[rev-vdW-DF2//r2SCAN+rVV10] H-covered 4H-SiC(0001) with one adatom bound to each topmost Si, etch step (*C)3SiH + HCl(g) → (*C)3SiCl + H2(g) (HCl replacing H), computational cell spanning 0.98 nm² in the surface plane (remark: not checked against measurements; on the hexagonally stacked one of this polytype's two terraces): adsorption energy before reaction (negative if bound) = -0.12 eV, reaction energy (from the separated reactants to the separated products) = -0.96 eV, reaction energy (from the separated reactants to the adsorbed products, before desorption) = -1.00 eV, desorption energy of the gaseous product = 0.04 eV
[rev-vdW-DF2//r2SCAN+rVV10] hydrogen-terminated Si(001)-2×1 surface, reaction AsH3(g) + H* → AsH2* + H2(g) (exchange with a surface group; the two bonds swap partners) at a surface Si atom, cell cross-section 2.36 nm² parallel to the surface (remark: not checked against measurements): adsorption energy before reaction (negative if bound) = -0.20 eV, reaction energy (from the separated reactants to the separated products) = -0.44 eV, reaction energy (from the separated reactants to the adsorbed products, before desorption) = -0.47 eV, desorption energy of the gaseous product = 0.03 eV
[HSE06-D3(BJ)//r2SCAN+rVV10] H-terminated Si₀.₅Ge₀.₅(100)-(2×1) with one H per dimer atom, etch step (*Ge)(*GeH)(*Si)SiH + HCl(g) → (*GeH)(*Si)SiHCl + *GeH (HCl breaking the Si-Ge back bond), Si site with initial bond lengths Si–H 1.49 Å, Si–Si 2.36 Å, Si–Ge 2.40 and 2.45 Å, cleavage of the 2.40 Å bond, 1.22 nm² surface cell (remark: not checked against measurements; one random arrangement of the alloy): adsorption energy before reaction (negative if bound) = -0.25 eV, reaction energy (from the separated reactants to the product) = -0.07 eV
[HSE06-D3(BJ)//r2SCAN+rVV10] a-SiO₂ surface, OH coverage 4.1 nm⁻², reaction O-H* + SiH2(NEt2)2 → O-SiH2(NEt2)* + HNEt2 (first ligand exchange), cell cross-section 1.45 nm² parallel to the surface (remark: not checked against measurements; one patch of a glass that a learned potential made): adsorption energy before reaction (negative if bound) = -1.27 eV, reaction energy (from the separated reactants to the separated products) = -1.24 eV, reaction energy (from the separated reactants to the separated products, at the best site found) = -1.40 eV
[HSE06-D3(BJ)//r2SCAN+rVV10] fluorine-passivated β-Ga₂O₃(010) with 11.6 fluorine atoms per nm², ligand transfer F* + AlCl(CH3)2 → Cl* + AlF(CH3)2, which hands Cl to a top Ga atom (originally bonded to 3 F and 2 O; already with 2 Cl in place of as many F), simulation cell with a 1.37 nm² cross-section parallel to the surface (remark: not checked against measurements; the surface is metastable, as it has a lower form): adsorption energy before reaction (negative if bound) = -2.14 eV
[RPBE//r2SCAN+rVV10] β-Si₃N₄(0001) with F and NH coverages of 6.0 and 6.0 nm⁻², etch step (*N)2(*NH)SiF + CHF3(g) → (*N)2SiF2···*NH(CHF2) (CHF3 adding across the Si-N back bond (to *NH)), computational cell spanning 1.50 nm² in the surface plane (remark: not checked against measurements): adsorption energy before reaction (negative if bound) = 0.25 eV, reaction energy (from the separated reactants to the product) = 4.28 eV, reaction energy (from the separated reactants to the product, at the best site found) = 2.99 eV
[HSE06-D3(BJ)//r2SCAN+rVV10] clean m-HfO₂(1̄11), etch step *HfBr + HBr(g) → *HfBr-Br + H (on 1 O) (HBr splitting its H-Br bond; once the site has reacted with 1 HBr), simulation cell with a 1.31 nm² cross-section parallel to the surface (remark: not checked against measurements): adsorption energy before reaction (negative if bound) = -0.81 eV
[RPBE//r2SCAN+rVV10] Ge(100)-(2×1), with one OH and one H on each dimer, and every OH on the same side of the row, reaction O-H* + Hf(NMe2)4 → O-Hf(NMe2)3* + HNMe2 (first ligand exchange), 1.28 nm² cell (remark: not checked against measurements): adsorption energy before reaction (negative if bound) = 0.69 eV, reaction energy (from the separated reactants to the separated products) = -0.48 eV, reaction energy (from the separated reactants to the adsorbed products, before desorption) = -0.56 eV, desorption energy of the gaseous product = 0.08 eV